a-Al2O3 (7.2 OH/nm²), reaction [C5H5N]* + MoO2Cl2 → [C5H5N]·MoO2Cl2 at a full inhibitor layer of pyridine (bound by pyridine → pyridine*; 0.9 per nm²), 1.11 nm² cell, gas at 10 Pa
functional: transition-state theory on rev-vdW-DF2//r²SCAN+rVV10
remark: not checked against measurements; one patch of a glass that a learned potential made; the slab has a lower form; with estimated vibrations
decadic logarithm of the rate coefficient in s⁻¹ for reaction out of the adsorbed state at 400 °C: 1.1

hydroxylated m-ZrO2(-111) with 4.5 bridging OH/nm², reaction Ru(tmm)(CO)3 → Ru(tmm)(CO)2* + CO (Ru(tmm)(CO)3 = tricarbonyl(trimethylenemethane)ruthenium) at a full inhibitor layer of butanethiol (bound by BuSH + OH* → C4H9S* + H2O; 3.0 per nm²), 1.33 nm² cell, gas at 10 Pa
functional: transition-state theory on ωB97M-V//r²SCAN+rVV10
remark: not checked against measurements; an unconfirmed saddle; with estimated vibrations
decadic logarithm of the rate coefficient in s⁻¹ for reaction out of the adsorbed state at 250 °C: -6.0

a-HfO2 (6.7 OH/nm²), reaction O-H* + Ru(tmm)(CO)3 → O-Ru(CO)3(tmm·H)* (Ru(tmm)(CO)3 = tricarbonyl(trimethylenemethane)ruthenium) at a full inhibitor layer of aniline (bound by aniline + OH* → C6H6N* + H2O; 4.2 per nm²), less one molecule per cell,, 1.19 nm² cell, gas at 10 Pa
functional: transition-state theory on HSE06-D3(BJ)//r²SCAN+rVV10
remark: not checked against measurements; one patch of a glass that a learned potential made; with estimated vibrations
decadic logarithm of the rate coefficient in s⁻¹ for reaction out of the adsorbed state at 250 °C: -18.0

β-Si3N4(0001) with surface group densities of 6.0 nm⁻² (OH) and 6.0 nm⁻² (NH), reaction RuCpEt(CO)2 → Ru(C5H5)Et(CO)* + CO (RuCpEt(CO)2 = dicarbonyl(cyclopentadienyl)(ethyl)ruthenium), 1.50 nm² cell, gas at 10 Pa
functional: transition-state theory on rev-vdW-DF2//r²SCAN+rVV10
remark: this method missed its lab check on sticking probabilities; the slab has a lower form; with estimated vibrations
decadic logarithm of the rate coefficient in s⁻¹ for reaction out of the adsorbed state at 250 °C: -7.2

bare Ru(0001) surface, reaction Hf(OtBu)4 → Hf(OtBu)3* + OtBu* (Hf(OtBu)4 = tetrakis(tert-butoxo)hafnium) at a full inhibitor layer of bis(dimethylamino)dimethylsilane (bound by SiMe2(NMe2)2 → SiC6H17N2* + ½ H2; 1.9 per nm²), 1.57 nm² cell, gas at 10 Pa
functional: transition-state theory on rev-vdW-DF2//r²SCAN+rVV10
remark: not checked against measurements; from a constrained structure, not a true saddle; the inhibitors move aside, over an unknown barrier; with estimated vibrations
decadic logarithm of the rate coefficient in s⁻¹ for reaction out of the adsorbed state at 250 °C: -29.2

bare W(110) surface, reaction Mo(NMe2)4 → Mo(NMe2)3* + NMe2* (Mo(NMe2)4 = tetrakis(dimethylamido)molybdenum) at a full inhibitor layer of bis(dimethylamino)dimethylsilane (bound by SiMe2(NMe2)2 → SiC4H12N* + C2H6N*; 1.3 per nm²), 1.48 nm² cell, gas at 10 Pa
functional: transition-state theory on optB88-vdW//r²SCAN+rVV10
remark: not checked against measurements; the inhibitors move aside, over an unknown barrier; with estimated vibrations
decadic logarithm of the rate coefficient in s⁻¹ for reaction out of the adsorbed state at 250 °C: -15.7

methylated amorphous SiO2 (a model of SiOCH), with 2.8 Si-CH3 and 1.4 OH per nm², carrying the product of O-H* + RuCp2 → O-Ru(C5H5)* + CpH, reaction Ru(C5H5)* + H2 → RuH(C5H5)* + H* (with that H on an atom that held the fragment), 1.45 nm² cell, gas at 10 Pa
functional: transition-state theory on optB88-vdW//r²SCAN+rVV10
remark: not checked against measurements; one patch of a glass that a learned potential made; the slab may have a lower form
decadic logarithm of the rate coefficient in s⁻¹ for reaction out of the adsorbed state at 250 °C: 4.3

bare TiN(100), reaction MoCp2H2 → MoH2(C5H5)* + C5H5* (MoCp2H2 = bis(cyclopentadienyl)dihydridomolybdenum) at a full inhibitor layer of butanethiol (bound by BuSH → C4H9S* + ½ H2; 5.6 per nm²), 1.78 nm² cell, gas at 10 Pa
functional: transition-state theory on rev-vdW-DF2//r²SCAN+rVV10
remark: not checked against measurements; from a constrained structure, not a true saddle; the inhibitors move aside, over an unknown barrier; the reference layer relaxed to a lower form; with estimated vibrations
decadic logarithm of the rate coefficient in s⁻¹ for reaction out of the adsorbed state at 250 °C: -64.6

bare Mo(110) surface, reaction [C6H5N]H* + MoCp2H2 → [C6H5N]MoH(C5H5)2* + H2 (MoCp2H2 = bis(cyclopentadienyl)dihydridomolybdenum) at a full inhibitor layer of aniline (bound by aniline → C6H6N* + ½ H2; 2.6 per nm²), 1.54 nm² cell, gas at 10 Pa
functional: transition-state theory on optB88-vdW//r²SCAN+rVV10
remark: not checked against measurements; from a constrained structure, not a true saddle; with estimated vibrations
decadic logarithm of the rate coefficient in s⁻¹ for reaction out of the adsorbed state at 250 °C: -17.7

bare Co(0001) surface, reaction Ru(tmm)(CO)3 → Ru(tmm)(CO)2* + CO* (Ru(tmm)(CO)3 = tricarbonyl(trimethylenemethane)ruthenium) at a full inhibitor layer of acetylacetone (enol) (bound by Hacac → C5H7O2* + ½ H2; 2.7 per nm²), less one molecule per cell,, 1.47 nm² cell, gas at 10 Pa
functional: transition-state theory on rev-vdW-DF2//r²SCAN+rVV10
remark: not checked against measurements; a higher saddle may lie on the way; from a constrained structure, not a true saddle; with estimated vibrations
decadic logarithm of the rate coefficient in s⁻¹ for reaction out of the adsorbed state at 250 °C: 7.3

bare Cu(111) surface, reaction Si(nPr)Cl3 → SiC3H7Cl2* + Cl* (Si(nPr)Cl3 = trichloro(propyl)silane), 0.88 nm² cell, gas at 10 Pa
functional: transition-state theory on optB88-vdW//r²SCAN+rVV10
remark: r2SCAN+rVV10 missed its lab check on sticking probabilities; with estimated vibrations
decadic logarithm of the rate coefficient in s⁻¹ for reaction out of the adsorbed state at 250 °C: 2.7

clean (001) surface of C54-TiSi2, reaction [C5H4N]* + HfCl4 → Cl* + [C5H4N]HfCl3* at a full inhibitor layer of pyridine (bound by pyridine → C5H4N* + H*; 3.8 per nm²), less one molecule per cell,, 1.57 nm² cell, gas at 10 Pa
functional: transition-state theory on optB88-vdW//r²SCAN+rVV10
remark: not checked against measurements; from a constrained structure, not a true saddle; the slab has a lower form; the top may be a constrained point on the way into the layer; with estimated vibrations
decadic logarithm of the rate coefficient in s⁻¹ for reaction out of the adsorbed state at 250 °C: 3.3